Relaxed structures from a DFT study of these cases:
- an O vacancy with added 2 H near the interface of amorphous Al2O3 on amorphous SiO2
- an O vacancy near the interface of amorphous Al2O3 on amorphous SiO2

They can include metastable forms and reference structures, such as a clean host or a free molecule. Learned potentials proposed many of the starting structures, and made any amorphous part.

A periodic cell (Al52H2O147Si35, charge +3, net moment 1 μB), relaxed in r2SCAN:
236
Lattice="11 0 0 0 11 0 0 0 24.3453" pbc="T T T"
Al 2.526 2.88 0.031
Al 5.407 1.012 0.071
O 2.904 6.359 0.127
Si 7.16 7.456 0.199
O 1.054 1.957 0.317
O 4.2 8.744 0.309
O 4.106 2.15 0.442
Si 8.938 5.205 0.387
Al 6.027 4.849 0.515
O 2.356 10.335 0.551
Al 0.837 0.229 0.711
Al 10.555 2.845 0.812
O 7.674 4.381 1.084
O 6.108 6.576 1.143
Al 9.899 7.81 1.124
O 9.532 1.545 1.216
O 8.136 8.356 1.196
Al 3.82 10.07 1.515
O 9.556 6.105 1.648
O 1.89 8.025 1.628
O 5.177 0.183 1.689
O 2.644 3.671 1.68
Al 2.429 6.361 1.846
O 5.448 4.122 2.007
Al 4.191 2.947 2.094
O 10.954 3.598 2.382
Al 8.514 1.306 2.544
O 10.555 8.508 2.548
O 0.639 10.883 2.494
Al 7.486 9.098 2.778
Al 1.287 9.203 2.808
O 7.552 10.845 2.813
Al 7.119 4.1 2.9
Al 10.37 5.202 2.944
O 1.248 5.597 2.931
Al 5.486 6.783 2.869
O 5.906 8.445 3.025
O 7.07 2.276 3.065
Al 1.567 3.733 3.089
O 3.732 6.474 3.114
O 3.086 9.879 3.113
Al 5.934 0.851 3.198
O 4.361 1.96 3.557
O 8.769 4.392 3.553
Al 0.277 0.874 3.875
O 6.358 5.57 3.911
O 9.606 1.469 3.985
O 1.479 2.127 4.047
O 8.466 8.346 4.048
Al 10.242 7.939 4.237
O 2.858 4.077 4.29
O 10.232 6.193 4.455
O 0.975 8.55 4.469
Al 3.874 10.287 4.609
Al 3.054 5.758 4.65
O 5.551 10.853 4.651
Al 3.106 2.352 4.908
Al 9.032 5.034 5.184
Al 9.357 2.421 5.435
O 0.203 10.868 5.409
O 2.979 0.528 5.528
O 3.563 8.785 5.543
Al 6.193 5.848 5.725
Al 7.84 8.124 5.685
O 10.436 3.821 5.771
O 4.358 5.719 5.82
O 8.07 3.547 5.871
Al 1.895 8.32 5.896
O 8.027 6.281 5.968
O 1.95 6.559 6.041
O 6.115 7.65 6.105
O 7.955 9.96 6.089
O 9.848 8.336 6.197
Al 6.477 10.968 6.188
Al 9.656 10.44 6.373
Al 1.582 0.146 6.494
O 3.29 3.031 6.602
O 9.531 1.237 6.707
O 6.473 1.526 6.82
Al 4.716 8.435 6.802
O 6.013 4.514 7.028
Al 7.016 3.078 7.152
Al 4.259 4.478 7.203
O 5.563 9.908 7.196
O 1.655 9.513 7.288
Al 10.599 3.975 7.502
Al 10.004 7.247 7.564
O 1.231 1.382 7.697
Al 1.859 5.904 7.711
O 1.273 4.256 7.801
O 9.629 5.485 7.841
H 8.65 5.412 7.875
Al 2.391 2.802 8.224
O 10.016 10.397 8.161
Al 10.523 1.156 8.332
O 3.477 5.76 8.338
O 0.589 7.026 8.345
O 3.932 8.68 8.438
O 9.914 2.821 8.63
O 4.126 3.402 8.839
O 8.966 7.96 8.829
Al 2.394 9.375 8.939
Al 5.592 9.666 8.929
O 7.302 3.265 8.961
Al 8.814 9.694 9.235
O 7.247 10.423 9.22
O 4.995 0.155 9.69
Al 5.66 3.538 9.66
Al 6.67 6.535 9.706
H 9.275 7.552 9.716
O 1.813 2.696 9.941
Al 8.781 3.067 10.014
O 5.944 8.207 9.991
O 2.439 10.789 10.008
O 5.489 5.225 10.098
O 10.903 0.842 10.209
Al 3.623 5.35 10.175
O 1.703 5.476 10.236
Al 0.64 6.851 10.169
O 1.805 8.239 10.297
Al 6.625 0.657 10.417
O 8.407 1.361 10.642
Al 1.604 1.21 10.866
O 10.066 3.978 10.933
O 9.291 9.885 10.879
O 5.907 2.374 10.998
O 10.146 7.179 10.954
O 7.645 6.681 11.127
Al 4.001 10.827 11.084
Si 9.668 0.384 11.205
Al 1.369 3.924 11.267
O 3.926 6.845 11.255
O 3.29 4.122 11.593
Si 2.756 7.934 11.613
Al 5.32 8.03 11.634
O 7.837 3.783 11.812
O 3.826 9.171 11.766
O 5.928 10.863 11.896
O 3.109 0.927 12.093
Si 8.91 7.036 12.053
O 0.929 2.28 12.256
Si 6.508 3.036 12.42
Si 9.369 4.271 12.395
O 10.014 0.665 12.735
O 0.853 4.91 12.651
O 1.817 7.404 12.768
O 9.232 5.741 12.97
O 5.446 4.061 13.06
O 6.023 8.076 13.148
O 8.633 8.245 13.078
Si 3.803 4.098 13.16
O 6.919 1.794 13.355
Si 10.766 1.967 13.395
Si 6.24 0.307 13.461
O 9.738 3.197 13.503
Si 1.604 5.956 13.602
Si 3.356 1.139 13.731
O 3.35 2.741 13.931
O 3.12 5.37 13.904
Si 7.305 8.592 13.977
O 4.782 0.485 14.119
O 7.2 10.23 14.136
O 2.249 0.283 14.496
O 0.692 6.355 14.824
O 0.176 1.667 14.894
O 7.357 7.909 15.41
Si 1.148 0.62 15.661
O 0.352 10.328 16.13
Si 10.991 6.517 16.273
O 9.778 5.462 16.462
O 10.378 8.003 16.454
O 1.899 1.323 16.862
Si 6.964 7.908 16.99
O 5.466 7.322 17.17
O 1.164 6.269 17.331
Si 10.74 9.349 17.275
O 7.101 9.471 17.481
O 8.194 1.226 17.666
O 1.768 3.733 17.691
O 7.848 6.77 17.713
Si 8.867 5.524 17.821
O 3.248 8.321 17.856
O 8.198 4.037 17.991
O 9.506 10.028 18.034
Si 1.926 2.22 18.195
O 3.492 5.693 18.215
Si 4.28 7.123 18.232
Si 8.03 10.645 18.182
Si 1.939 5.228 18.276
O 0.768 9.004 18.446
Si 8.038 2.556 18.654
O 3.353 2.011 18.927
O 9.847 5.994 19.018
Si 2.275 8.994 18.955
O 0.794 1.683 19.249
O 2.726 10.501 19.222
O 6.553 2.32 19.288
O 1.23 5.2 19.741
O 7.415 10.847 19.683
O 4.793 7.282 19.781
O 9.097 2.475 19.906
Si 3.399 0.755 19.957
Si 6.387 0.997 20.228
O 4.906 0.387 20.274
Si 10.782 5.7 20.301
O 2.397 8.095 20.293
Si 0.846 1.333 20.853
Si 3.732 7.516 20.993
O 2.43 1.137 21.23
O 9.866 4.697 21.169
O 0.003 0.051 21.344
Si 9.667 3.129 21.286
O 0.086 6.868 21.33
O 0.143 2.551 21.643
O 6.632 1.449 21.738
O 3.417 6.195 21.852
O 4.336 8.626 22.003
O 9.877 8.925 22.154
O 8.664 2.833 22.523
Si 0.048 7.871 22.563
Si 10.083 10.464 22.557
O 8.667 0.209 22.724
Si 7.768 1.534 22.864
O 1.53 8.441 22.859
O 2.515 4.074 23.18
Si 3.455 5.37 23.228
Si 5.074 9.173 23.289
O 5.133 10.744 23.319
O 4.984 4.922 23.548
O 6.493 8.407 23.476
O 8.05 6.278 23.848
O 10.587 7.288 24.012
O 10.753 10.431 24.028
O 10.07 4.236 24.234
O 6.966 1.714 24.262
Al 2.404 8.442 24.31

A periodic cell (Al52H2O147Si35, charge +3, net moment 1 μB), relaxed in r2SCAN:
236
Lattice="11 0 0 0 11 0 0 0 24.3453" pbc="T T T"
Al 5.4 1.008 0.087
Al 2.545 2.906 0.062
O 2.92 6.336 0.124
Si 7.183 7.419 0.197
O 4.226 8.703 0.305
O 1.092 1.966 0.361
Si 8.985 5.178 0.428
O 4.101 2.146 0.478
Al 6.082 4.806 0.537
O 2.385 10.286 0.547
Al 0.892 0.222 0.695
Al 10.583 2.843 0.841
O 6.129 6.546 1.139
O 9.524 1.563 1.192
O 7.732 4.365 1.153
Al 9.915 7.764 1.151
O 8.155 8.321 1.192
Al 3.852 10.037 1.51
O 1.885 7.967 1.624
O 5.185 0.173 1.694
O 2.665 3.734 1.701
O 9.613 6.065 1.693
Al 2.435 6.299 1.855
O 5.494 4.088 2.022
Al 4.203 2.962 2.123
O 10.965 3.611 2.41
Al 8.534 1.296 2.532
O 10.558 8.517 2.543
O 0.662 10.863 2.463
Al 7.493 9.104 2.744
Al 5.487 6.773 2.848
Al 1.304 9.183 2.78
O 7.55 10.848 2.764
Al 7.163 4.112 2.972
O 5.918 8.437 3
O 7.116 2.275 3.117
Al 1.579 3.701 3.137
Al 10.347 5.172 3.066
O 1.311 5.581 3.065
O 3.746 6.455 3.093
O 3.11 9.85 3.101
Al 5.958 0.855 3.197
O 4.407 1.954 3.567
O 8.779 4.409 3.722
Al 0.318 0.849 3.856
O 6.338 5.575 3.899
O 9.634 1.406 3.952
O 1.569 2.056 3.983
O 8.473 8.422 4.045
Al 10.246 7.978 4.246
O 2.885 4.032 4.333
O 0.997 8.56 4.437
O 10.246 6.244 4.496
Al 2.988 5.747 4.606
Al 3.898 10.279 4.591
O 5.582 10.836 4.644
Al 3.162 2.327 4.924
Al 9.401 2.412 5.376
Al 9.12 5.129 5.416
O 0.259 10.863 5.4
O 3.037 0.526 5.537
O 10.674 3.604 5.589
Al 7.747 8.167 5.634
O 3.539 8.817 5.565
Al 6.155 5.905 5.694
O 4.32 5.718 5.78
O 7.935 6.389 5.896
Al 1.872 8.328 5.88
O 8.256 3.587 6.04
O 1.925 6.576 6.034
O 6.026 7.714 6.086
O 7.939 9.948 6.143
Al 6.488 0.006 6.188
O 9.926 8.409 6.171
Al 9.687 10.382 6.341
Al 1.63 0.141 6.48
O 9.534 1.187 6.655
O 3.395 2.991 6.654
O 6.494 1.59 6.76
Al 4.682 8.51 6.833
O 6.015 4.56 7.016
Al 7.034 3.138 7.14
Al 4.256 4.535 7.176
O 9.878 5.481 7.189
O 5.532 9.99 7.216
Al 10.726 3.969 7.288
O 1.675 9.512 7.298
Al 10.007 7.181 7.445
O 1.282 1.371 7.689
Al 1.837 5.929 7.691
O 1.371 4.245 7.777
O 10.039 10.389 8.144
Al 10.547 1.153 8.225
Al 2.425 2.809 8.222
O 3.482 5.855 8.317
O 0.567 7.038 8.373
O 10.022 2.856 8.512
O 3.966 8.742 8.515
O 8.946 7.925 8.762
O 4.112 3.559 8.946
Al 2.378 9.382 8.945
Al 5.589 9.74 8.943
O 7.282 3.254 8.968
Al 8.803 9.693 9.164
O 7.244 10.47 9.231
Al 6.62 6.625 9.577
H 9.304 7.558 9.627
O 4.993 0.228 9.725
Al 5.688 3.584 9.719
Al 8.851 3.019 9.798
O 1.854 2.696 9.947
O 2.425 10.793 10.017
Al 3.641 5.334 10.118
O 5.553 5.29 10.148
Al 0.652 6.84 10.143
O 6.012 8.268 10.061
O 10.882 0.875 10.158
O 1.721 5.461 10.237
O 1.784 8.25 10.304
Al 6.626 0.705 10.454
O 8.4 1.42 10.631
Al 1.57 1.21 10.837
O 9.272 9.9 10.82
O 9.749 4.032 10.911
O 10.151 7.212 10.937
Si 9.656 0.399 11.149
O 5.928 2.448 11.09
Al 3.97 10.851 11.09
O 7.666 6.517 11.169
O 3.907 6.862 11.233
Al 1.484 3.918 11.286
H 7.346 5.689 11.61
Si 2.727 7.932 11.612
Al 5.253 8.069 11.638
O 3.305 4.136 11.656
O 3.79 9.186 11.79
O 5.907 10.877 11.918
O 3.064 0.927 12.109
Si 9.028 7.066 12.098
O 0.887 2.299 12.21
O 7.608 4.069 12.22
Si 9.242 4.271 12.44
Si 6.415 3.054 12.586
O 0.826 4.902 12.608
O 10.007 0.65 12.685
O 1.788 7.395 12.763
O 9.312 5.777 12.996
O 8.607 8.281 13.034
O 6.038 7.981 13.111
O 5.303 3.974 13.285
Si 3.683 4.069 13.264
O 6.91 1.769 13.419
Si 10.742 1.955 13.357
Si 6.192 0.303 13.491
O 9.706 3.175 13.48
Si 1.526 5.955 13.596
Si 3.276 1.113 13.752
O 3.154 2.709 13.981
O 3.011 5.355 13.982
Si 7.27 8.564 13.974
O 4.731 0.519 14.132
O 7.114 10.187 14.158
O 2.2 0.205 14.503
O 0.571 6.383 14.775
O 0.151 1.636 14.852
O 7.361 7.862 15.39
Si 1.101 0.594 15.659
O 0.293 10.326 16.165
Si 10.939 6.516 16.262
O 9.737 5.451 16.458
O 10.328 7.998 16.477
O 1.862 1.33 16.832
Si 6.953 7.893 16.978
O 5.445 7.331 17.136
O 1.155 6.255 17.264
Si 10.709 9.331 17.314
O 7.107 9.46 17.444
O 8.185 1.208 17.672
O 1.758 3.737 17.666
O 7.813 6.75 17.716
Si 8.841 5.509 17.828
O 3.236 8.323 17.853
O 8.178 4.022 17.997
O 9.489 10.006 18.096
Si 1.904 2.224 18.172
Si 1.926 5.235 18.241
O 3.479 5.697 18.18
Si 4.27 7.124 18.214
Si 8.011 10.629 18.192
O 0.755 8.958 18.458
Si 8.019 2.539 18.661
O 3.331 2 18.898
O 9.833 6 19.005
Si 2.266 8.982 18.964
O 0.766 1.707 19.225
O 2.691 10.499 19.205
O 6.53 2.302 19.281
O 1.221 5.231 19.706
O 7.364 10.82 19.675
O 4.8 7.27 19.757
Si 3.368 0.754 19.942
O 9.075 2.465 19.911
Si 6.356 0.985 20.23
O 4.87 0.388 20.276
Si 10.774 5.712 20.29
O 2.419 8.088 20.302
Si 0.812 1.332 20.825
Si 3.762 7.507 20.991
O 9.87 4.692 21.145
O 2.394 1.138 21.205
O 10.962 0.038 21.265
Si 9.646 3.131 21.288
O 0.069 6.878 21.322
O 0.113 2.531 21.646
O 6.618 1.436 21.735
O 3.474 6.185 21.857
O 4.374 8.624 21.988
O 9.88 8.93 22.174
O 8.626 2.861 22.514
Si 10.086 10.482 22.529
Si 0.046 7.866 22.575
O 8.67 0.231 22.713
Si 7.755 1.544 22.862
O 1.539 8.406 22.87
O 2.555 4.061 23.173
Si 3.502 5.353 23.234
Si 5.103 9.149 23.292
O 5.161 10.721 23.342
O 6.518 8.369 23.468
O 5.024 4.896 23.573
O 8.079 6.228 23.875
O 10.579 7.273 24.017
O 10.809 10.501 23.964
O 10.106 4.218 24.234
O 6.946 1.736 24.254
Al 2.429 8.377 24.316

A periodic cell (Al52H2O147Si35, charge +4), relaxed in r2SCAN:
236
Lattice="11 0 0 0 11 0 0 0 24.3453" pbc="T T T"
Al 5.464 1.005 0.057
Al 2.581 2.861 0.067
O 2.967 6.322 0.153
Si 7.197 7.433 0.195
O 1.11 1.942 0.339
O 4.228 8.735 0.33
Si 8.999 5.179 0.392
O 4.147 2.115 0.478
Al 6.117 4.857 0.522
O 2.32 10.282 0.527
Al 0.817 0.213 0.693
Al 10.623 2.842 0.82
O 7.748 4.364 1.136
Al 10.001 7.748 1.09
O 9.61 1.532 1.207
O 6.158 6.619 1.226
O 8.213 8.31 1.169
Al 3.799 10.126 1.442
O 1.922 7.941 1.616
O 5.218 0.143 1.669
O 2.699 3.664 1.734
O 9.632 6.065 1.661
Al 2.52 6.309 1.889
O 5.511 4.089 1.982
Al 4.25 2.924 2.118
O 0.026 3.625 2.389
Al 8.555 1.259 2.498
O 10.621 8.469 2.507
O 0.665 10.851 2.472
Al 7.744 9.067 2.737
Al 1.342 9.18 2.738
O 7.589 10.789 2.746
Al 7.17 4.032 2.923
Al 5.557 6.687 2.94
Al 10.358 5.155 3.005
O 7.116 2.213 3.062
O 1.427 5.567 3.132
O 3.149 9.854 3.065
Al 5.957 0.799 3.182
Al 1.619 3.655 3.16
O 3.809 6.473 3.163
O 6.35 8.18 3.528
O 4.424 1.93 3.585
O 8.782 4.388 3.639
Al 0.308 0.816 3.868
O 9.628 1.393 3.945
O 1.554 2.027 4.039
O 6.292 5.406 3.952
O 8.699 8.444 4.071
Al 10.379 7.922 4.271
O 2.877 3.976 4.417
O 1.1 8.52 4.376
O 10.273 6.175 4.464
Al 2.886 5.717 4.63
Al 3.855 10.243 4.605
O 5.56 10.718 4.57
Al 3.174 2.289 4.97
Al 7.33 8.2 5.19
Al 9.171 5.007 5.31
Al 9.35 2.315 5.409
O 0.244 10.805 5.386
O 3.039 0.512 5.578
O 10.56 3.604 5.629
O 3.498 8.781 5.583
Al 5.961 5.749 5.681
O 7.853 6.321 5.724
O 4.199 5.618 5.85
Al 1.791 8.309 5.922
O 8.194 3.549 5.978
O 7.885 9.818 5.99
O 1.829 6.556 6.067
Al 6.491 10.944 6.101
O 5.947 7.532 6.212
O 10.218 8.37 6.199
Al 9.655 10.215 6.299
Al 1.604 0.071 6.48
O 6.402 1.576 6.484
O 9.434 1.058 6.645
H 7.961 6.329 6.686
O 3.371 2.991 6.887
Al 4.634 8.48 6.868
Al 6.974 3.042 7.063
O 6.01 4.538 7.059
O 5.542 9.954 7.144
O 9.692 5.546 7.182
Al 10.543 4.009 7.329
O 1.682 9.486 7.341
Al 4.223 4.562 7.365
Al 10.01 7.252 7.545
O 1.149 1.307 7.63
Al 1.72 5.929 7.726
O 1.196 4.257 7.77
Al 2.104 2.747 8.132
O 9.977 10.253 8.119
Al 10.445 1.029 8.21
O 3.338 5.877 8.351
O 10.012 2.776 8.492
O 0.487 7.007 8.492
O 4.005 8.762 8.516
O 8.627 7.831 8.61
O 7.356 2.985 8.842
Al 5.614 9.802 8.886
Al 2.423 9.334 8.983
O 4.452 3.997 9.213
Al 8.735 9.604 9.168
O 7.266 10.563 9.155
O 5.018 0.252 9.727
Al 6.043 3.727 9.737
Al 7.415 7.081 9.668
Al 8.892 2.945 9.813
O 6.146 8.289 9.833
O 1.936 2.668 9.896
O 6.796 5.373 9.936
O 2.462 10.739 10.028
O 10.896 0.799 10.118
Al 3.475 5.237 10.13
O 1.647 5.393 10.268
Al 0.668 6.867 10.287
O 1.999 8.106 10.282
Al 6.652 0.764 10.44
O 8.45 1.401 10.671
Al 1.622 1.16 10.811
O 9.215 9.862 10.812
O 9.655 4.121 10.853
H 7.136 5.321 10.867
Si 9.679 0.337 11.148
O 6.052 2.554 11.083
O 4.213 6.67 11.102
Al 4.057 10.779 11.121
O 10.337 7.368 11.199
Al 1.454 3.886 11.347
O 7.744 7.142 11.352
Si 3.038 7.777 11.528
Al 5.676 7.942 11.552
O 4.074 9.04 11.625
O 3.253 4.114 11.706
O 5.969 10.964 11.924
O 3.069 0.827 12.117
O 0.883 2.288 12.132
O 7.574 4.181 12.269
Si 9.12 7.266 12.259
Si 9.207 4.377 12.423
Si 6.438 3.111 12.636
O 10.07 0.609 12.67
O 0.825 4.895 12.658
O 2.092 7.268 12.691
O 9.316 5.849 13.016
O 6.132 8.181 13.157
Si 10.737 1.967 13.31
Si 3.657 4.015 13.314
O 5.272 3.985 13.293
O 8.801 8.407 13.337
O 9.692 3.179 13.355
Si 6.228 0.346 13.521
O 6.903 1.834 13.477
Si 1.582 5.952 13.611
Si 3.278 1.036 13.764
O 3.147 2.63 13.977
O 4.742 0.47 14.133
O 2.993 5.26 14.09
Si 7.359 8.681 14.083
O 7.197 10.31 14.235
O 2.183 0.154 14.516
O 0.618 6.523 14.727
O 0.19 1.695 14.799
O 7.338 7.95 15.484
Si 1.073 0.609 15.638
O 0.192 10.393 16.149
Si 10.956 6.56 16.219
O 9.743 5.495 16.39
O 10.34 8.026 16.495
O 1.848 1.31 16.825
Si 6.947 7.906 17.058
O 1.16 6.235 17.221
O 5.457 7.301 17.19
Si 10.692 9.372 17.316
O 7.068 9.459 17.581
O 8.171 1.204 17.698
O 1.707 3.71 17.655
O 7.838 6.753 17.748
Si 8.858 5.504 17.772
O 8.197 4.012 17.928
O 3.223 8.276 17.862
O 9.475 10.003 18.141
Si 1.887 2.202 18.164
Si 1.923 5.212 18.201
O 3.483 5.649 18.15
Si 4.258 7.08 18.225
Si 8.005 10.638 18.256
O 0.778 9.035 18.436
Si 8.032 2.56 18.649
O 3.322 2.015 18.888
O 9.863 5.921 18.965
Si 2.282 8.997 18.952
O 0.769 1.653 19.23
O 2.77 10.497 19.18
O 6.557 2.355 19.319
O 1.261 5.235 19.688
O 4.759 7.223 19.782
O 7.404 10.879 19.756
Si 3.392 0.769 19.928
O 9.102 2.513 19.894
Si 10.805 5.697 20.249
O 4.894 0.439 20.295
Si 6.374 1.041 20.265
O 2.402 8.134 20.319
Si 0.833 1.298 20.832
Si 3.72 7.497 20.994
O 2.418 1.124 21.202
O 9.946 4.702 21.181
O 0.073 6.919 21.228
Si 9.682 3.141 21.277
O 0.019 10.995 21.326
O 0.126 2.497 21.649
O 6.601 1.489 21.788
O 3.406 6.183 21.872
O 4.351 8.583 22.026
O 9.846 8.902 22.18
O 8.657 2.878 22.511
Si 0.024 7.83 22.526
Si 10.079 10.447 22.538
O 8.686 0.242 22.682
Si 7.791 1.562 22.859
O 1.501 8.368 22.897
O 2.609 4.04 23.21
Si 3.522 5.352 23.236
Si 5.094 9.155 23.293
O 5.14 10.727 23.33
O 6.52 8.397 23.498
O 5.071 4.973 23.558
O 8.013 6.196 23.871
O 10.529 7.161 23.937
O 10.73 10.412 24.021
O 10.12 4.208 24.227
O 7.028 1.7 24.291
Al 2.445 8.337 24.302

A periodic cell (Al52H2O147Si35, charge +3, net moment 1 μB), relaxed in r2SCAN:
236
Lattice="11 0 0 0 11 0 0 0 24.3453" pbc="T T T"
Al 5.399 1 0.068
Al 2.522 2.875 0.058
O 2.904 6.342 0.13
Si 7.162 7.435 0.214
O 1.054 1.945 0.341
O 4.2 8.722 0.312
Si 8.939 5.178 0.394
O 4.093 2.128 0.459
Al 6.032 4.824 0.521
O 2.362 10.313 0.569
Al 0.849 0.216 0.732
Al 10.55 2.824 0.836
O 7.679 4.365 1.106
Al 9.908 7.785 1.13
O 9.522 1.53 1.244
O 6.101 6.556 1.15
O 8.141 8.324 1.216
Al 3.834 10.052 1.524
O 9.58 6.074 1.647
O 1.89 8.004 1.632
O 5.188 0.177 1.697
O 2.651 3.659 1.715
Al 2.43 6.338 1.853
O 5.455 4.09 2.011
Al 4.196 2.92 2.11
O 10.96 3.583 2.401
O 0.647 10.872 2.514
Al 8.526 1.285 2.585
O 10.563 8.489 2.555
Al 7.497 9.078 2.796
Al 1.301 9.19 2.813
O 7.555 10.826 2.83
Al 7.121 4.086 2.913
Al 5.479 6.767 2.872
Al 10.372 5.185 2.966
O 1.26 5.581 2.961
O 5.916 8.424 3.042
O 7.08 2.259 3.092
Al 1.571 3.712 3.127
O 3.727 6.458 3.12
O 3.107 9.867 3.128
Al 5.943 0.835 3.217
O 4.373 1.956 3.587
O 8.765 4.38 3.581
Al 0.293 0.857 3.905
O 6.348 5.555 3.91
O 9.614 1.444 4.023
O 1.502 2.103 4.074
O 8.481 8.348 4.075
Al 10.261 7.933 4.254
O 2.837 4.069 4.357
O 10.239 6.185 4.468
O 1.001 8.544 4.468
Al 3.887 10.284 4.632
Al 3.024 5.766 4.664
O 5.567 10.844 4.68
Al 3.131 2.353 4.956
Al 9.045 5.029 5.207
O 0.232 10.86 5.441
Al 9.358 2.392 5.477
O 3.01 0.536 5.562
O 3.575 8.799 5.588
O 10.473 3.775 5.738
Al 6.181 5.862 5.716
Al 7.837 8.125 5.708
O 4.35 5.732 5.809
O 8.012 6.285 5.938
Al 1.896 8.337 5.918
O 8.112 3.553 5.955
O 1.937 6.577 6.068
O 7.975 9.952 6.115
O 6.116 7.648 6.17
O 9.917 8.364 6.197
Al 6.497 10.963 6.219
Al 9.689 10.383 6.404
Al 1.611 0.156 6.524
O 9.545 1.188 6.741
O 3.368 3.022 6.686
O 6.509 1.529 6.84
Al 4.721 8.457 6.864
O 6.007 4.549 7.036
Al 6.977 3.104 7.176
Al 4.258 4.551 7.234
O 1.655 9.527 7.313
O 5.614 9.908 7.252
Al 10.658 3.992 7.453
Al 10.025 7.317 7.615
O 1.234 1.407 7.707
O 9.701 5.518 7.734
O 1.321 4.284 7.779
H 8.714 5.426 7.796
Al 1.861 5.958 7.757
O 10.008 10.372 8.24
Al 10.53 1.154 8.322
Al 2.401 2.836 8.257
O 3.502 5.861 8.327
O 0.594 7.086 8.391
O 3.934 8.74 8.484
O 9.95 2.848 8.597
O 8.73 7.997 8.637
O 7.25 3.299 8.995
O 4.123 3.596 8.979
Al 2.386 9.397 8.981
Al 5.578 9.64 8.99
Al 7.394 6.918 9.217
Al 8.761 9.656 9.241
O 7.232 10.443 9.355
O 4.941 0.161 9.686
O 6.101 8.033 9.712
Al 5.688 3.678 9.815
Al 8.776 3.083 9.898
O 1.786 2.716 9.953
O 2.387 10.847 9.988
O 10.847 0.857 10.226
Al 3.607 5.34 10.153
O 1.698 5.452 10.185
Al 0.709 6.9 10.221
O 1.859 8.262 10.312
Al 6.515 0.727 10.437
O 5.5 5.304 10.388
O 8.36 1.437 10.642
Al 1.593 1.227 10.877
O 7.71 6.62 10.949
O 9.781 4.042 10.963
O 10.234 7.267 10.994
O 9.232 9.951 11.001
O 5.878 2.427 11.085
O 3.92 6.874 11.147
Al 3.964 10.82 11.121
Si 9.618 0.541 11.24
Al 5.76 6.966 11.23
Al 1.418 3.949 11.291
Si 2.87 8.009 11.645
O 3.236 4.129 11.677
H 8.925 9.364 11.84
Si 8.964 7.011 11.933
O 3.673 9.324 11.922
O 5.815 10.943 11.89
O 3.058 0.998 12.078
O 0.846 2.314 12.244
O 7.625 3.9 12.164
Si 9.184 4.305 12.469
Si 6.384 2.996 12.6
O 0.788 4.952 12.595
O 1.86 7.376 12.708
O 9.916 0.75 12.777
O 6.041 7.707 12.783
O 8.544 8.36 12.794
O 9.162 5.822 12.984
O 5.278 3.944 13.275
Si 3.651 4.055 13.274
Si 10.723 2.046 13.432
Si 6.077 0.255 13.469
O 6.838 1.706 13.459
O 9.725 3.288 13.562
Si 1.539 5.996 13.558
Si 3.217 1.116 13.731
Si 7.103 8.422 13.745
O 3.119 2.706 14.009
O 2.991 5.342 13.997
O 6.932 10.028 14.02
O 4.644 0.489 14.151
O 2.103 0.227 14.452
O 0.569 6.448 14.722
O 0.107 1.686 14.923
O 7.236 7.745 15.183
Si 1.064 0.599 15.662
O 0.263 10.318 16.15
Si 10.947 6.515 16.208
O 9.782 5.406 16.402
O 10.299 7.978 16.459
O 1.85 1.297 16.845
Si 6.941 7.848 16.803
O 5.431 7.345 17.101
O 1.17 6.258 17.204
O 7.171 9.421 17.235
Si 10.699 9.306 17.293
O 7.803 6.7 17.532
O 8.192 1.175 17.596
O 1.775 3.735 17.649
Si 8.843 5.484 17.739
O 8.192 3.991 17.938
O 3.264 8.377 17.872
O 9.489 9.978 18.096
Si 8.003 10.583 18.077
Si 1.906 2.222 18.163
Si 1.922 5.246 18.2
O 3.47 5.727 18.165
Si 4.275 7.147 18.2
O 0.757 8.926 18.426
Si 8.026 2.502 18.592
O 3.339 1.99 18.875
O 9.786 6.03 18.941
Si 2.252 8.989 18.971
O 0.779 1.729 19.243
O 6.539 2.254 19.219
O 2.61 10.514 19.274
O 7.296 10.736 19.535
O 1.183 5.257 19.65
O 4.797 7.263 19.753
Si 3.356 0.768 19.944
O 9.075 2.426 19.85
Si 6.35 0.921 20.143
O 4.854 0.356 20.236
Si 10.732 5.731 20.224
O 2.406 8.075 20.296
Si 0.834 1.369 20.847
Si 3.748 7.487 20.98
O 9.825 4.694 21.056
O 2.425 1.222 21.22
Si 9.613 3.133 21.221
O 0.056 0.05 21.348
O 0.027 6.871 21.294
O 0.074 2.554 21.635
O 6.655 1.321 21.654
O 3.43 6.167 21.844
O 4.359 8.588 22.001
O 9.884 8.948 22.15
O 8.562 2.891 22.43
Si 0.029 7.86 22.547
Si 10.121 10.482 22.559
O 8.735 0.279 22.726
Si 7.749 1.543 22.799
O 1.523 8.397 22.86
O 2.512 4.061 23.199
Si 3.458 5.354 23.231
Si 5.077 9.15 23.293
O 5.116 10.723 23.326
O 6.503 8.4 23.496
O 4.985 4.902 23.556
O 8.041 6.249 23.861
O 10.555 7.276 23.993
O 10.778 10.422 24.035
O 6.93 1.738 24.184
O 10.051 4.19 24.229
Al 2.402 8.417 24.312
